When monoclinic CaI4Li2(110) (space group C2/m) (t_film = 13.0 Å) is calculated with HISS+SOC, the theoretical smallest direct gap is 5.128 eV.

We ran HSE06 hybrid DFT on monoclinic AlBa2PSi (space group P2_1/m) and found that its theoretical smallest direct gap is 0.852 eV.

We ran DFT (PBEsol) on monoclinic ordered Hg0.4Zn0.6S0.8Se0.2 (space group Cm) and found that its theoretical smallest direct gap is 0.605 eV.

When monoclinic ordered GeS0.5Te0.5 (space group P2_1/m) is calculated with HSEsol+SOC, the theoretical smallest direct gap is 1.098 eV.

We ran HSE06 hybrid DFT on orthorhombic ordered Cd0.2Hg0.8S0.2Se0.8 (space group Imm2) and found that its theoretical smallest direct gap is 0.197 eV.

When orthorhombic Br3CdTl(010) (space group Pnma) (t_film = 4.1 Å) is calculated with r2SCAN meta-GGA, the theoretical smallest direct gap is 4.230 eV.

We ran r2SCAN meta-GGA on orthorhombic AgCs2S4V(010) (space group Fddd) (t_film = 13.9 Å) and found that its theoretical smallest direct gap is 1.230 eV.

When the (110) surface of Cs2NaScH6 (space group Fm-3m) (12.5 Å film) is calculated with HLE17, the theoretical smallest direct gap is 3.394 eV.